Computed values

binary-encounter-Bethe (BEB) theory on G0W0 levels//ωB97X-D3(BJ) run on gaseous Ta(OMe)3, name: trimethoxotantalum (remark: not checked against measurements) finished: total electron ionization cross section at 50 eV = 20.2 Å², total electron ionization cross section at 70 eV = 21.2 Å², total electron ionization cross section at 100 eV = 20.7 Å², total electron ionization cross section at 200 eV = 16.6 Å², total electron ionization cross section at 500 eV = 9.83 Å², total electron ionization cross section at 1000 eV = 5.99 Å²